Calculated properties

[optB86b-vdW] Br4 O2 Os1 Ru1 (C2/m, no. 12): sliding barrier ΔE_slide = 5.48 meV/Å², interlayer sliding barrier (at the harder gap if there are two) = 5.48 meV/Å²
[r2SCAN+rVV10] Cl2 Nb1 O4 Ta1 (P21/m, no. 11): sliding barrier ΔE_slide = 5.13 meV/Å², interlayer sliding barrier (at the harder gap if there are two) = 5.13 meV/Å²